DFT results

clean GaN(10-10) slab, N atom (bonded to 2 C and Ti, and to Ga of the surface; one of 2 alike) of intact adsorbed Ti(NMe2)4, areal coverage of 1.01 per square nanometer
functional: r²SCAN ΔSCF on r²SCAN+rVV10 geometries
remark: not checked against measurements; partly dissociated, with a bond stretched by over 18%
ΔBE(N 1s) vs. N bonded to 2 C and Ti in Ti(NMe2)4(g): 0.71 eV
initial-state part of the N 1s shift (relative to N bonded to 2 C and Ti in gaseous Ti(NMe2)4): 1.88 eV
final-state (screening) part of the N 1s shift (relative to N bonded to 2 C and Ti in gaseous Ti(NMe2)4): -1.17 eV

wurtzite AlN (P63mc), interstitial Ti, charge +2, 2 unpaired electrons, no free-carrier scattering, 1e20 defects/cm³, averaged over directions
functional: r²SCAN + T-matrix and Boltzmann transport
remark: this method missed its lab check on dopants that give free carriers; the defect's scattering is probably a little low; leaves out scattering by the defect's spin or reorientation
lattice thermal conductivity κ_L at room temperature for a boundary mean free path of 20 nm: 25.0 W m-1 K-1
lattice thermal conductivity κ_L at room temperature for a boundary mean free path of 100 nm: 49.4 W m-1 K-1
lattice thermal conductivity κ_L at room temperature for a boundary mean free path of 1000 nm: 87.3 W m-1 K-1

a-InGaZnO (In:Ga:Zn = 5:1:6), O atom (neighbours In at 2.09 Å (which has 5 O), Zn at 2.09 Å (5 O), In at 2.15 Å (6 O), In at 2.20 Å (6 O)), pristine structure from quench run 7, 1 eV line broadening, absolute energy scale set by the measured peak of ZnO
functional: r²SCAN with half a core hole
remark: not checked against measurements; a learned potential made the glass
absolute height of the 1st of 4 peaks in the oxygen K-edge absorption spectrum: 0.64 Mb
O K-edge XANES peak height (absolute cross section, 2nd of 4 peaks): 0.76 Mb
oxygen K-edge X-ray absorption cross section at peak 3 of 4: 0.98 Mb
σ_abs at the 4th of 4 O K-edge maxima: 0.89 Mb

bare Ru(0001), band of the umbrella of CH3 bonded to N (one mode per cell) at the reacting site after the step NMe2* → NMe* + CH3* (earlier: NMe2 is adsorbed alone), 1.0 nm² cell
functional: PBEsol
remark: not checked against measurements; the product may have lower forms
infrared band strength per cell for out-of-plane polarisation: 5.0 km/mol

p(2×1)-O/Mo(110) (0.5 ML, threefold hollow), surface Mo atom (bonded to O and 10 Mo, and to Cl of the adsorbate; 1.1 Å below the adsorbate-free surface's top heavy atom; one of 2 alike) beside the adsorbed product of the step MoO2Cl2 → MoO2Cl* + Cl*, areal coverage of 0.89 per square nanometer
functional: PBEsol ΔSCF on r²SCAN+rVV10 geometries
remark: its lab check passed, but had no case like this; the product may have lower forms
E_B(Mo 3d5/2) (E_F = 0, calibrated to one experimental line): 228.05 eV
Mo 3d5/2 CLS relative to the substrate component: 0.15 eV

indium zinc oxide (amorphous, 1 In per 1 Zn), O atom (bonded to 4 In; 3.28 Å from the defect) at interstitial H (charge -1; as a hydroxyl; nearest metals In at 2.6 Å, In at 2.7 Å, In at 3.2 Å, In at 3.2 Å and In at 3.4 Å)
functional: HSE06 on r²SCAN geometries
remark: such values missed their lab check; a learned potential made the glass; it may ionize in a larger cell; metals trap two of the electrons, and in HSE06 such forms are almost never as stable as charge +1
oxygen-17 quadrupolar coupling C_Q: -2.38 MHz

α-cristobalite SiO2(101) with 4.9 single silanols per nm², band of the C-H stretch of CH2 bonded to C and N (the 3rd highest in wavenumber of 3 such; 2 modes per cell) at the reacting site after the step O-H* + SiMe3(NC4H8) → O-SiMe2(NC4H8)* + CH4, 1.6 nm² cell
functional: r²SCAN+rVV10
remark: such values missed their lab check in r2SCAN+rVV10; the product may have lower forms
ν̃_harm of the band's lowest-wavenumber component: 2954 cm^-1
maximum harmonic wavenumber among the band's modes: 2968 cm^-1
harmonic wavenumber ν̃ probed by a surface-normal electric field: 2957 cm^-1
harmonic IR band position for light polarized parallel to the surface: 2964 cm^-1

a-InGaZnO (In:Ga:Zn = 1:2:1), O atom (neighbours Ga at 1.85 Å (which has 4 O), Ga at 1.87 Å (4 O), Zn at 1.92 Å (3 O); 2.66 Å from the defect) at an O vacancy holding one H (charge +1; as H on metal; the missing O was bonded to 2 In, 1 Ga and 1 Zn; nearest metals Zn at 2.0 Å, In at 2.2 Å, In at 2.3 Å, Ga at 2.5 Å and In at 3.3 Å)
functional: r2SCAN
remark: such values missed their lab check; a learned potential made the glass
oxygen-17 quadrupolar coupling C_Q: 4.54 MHz
η (EFG): 0.78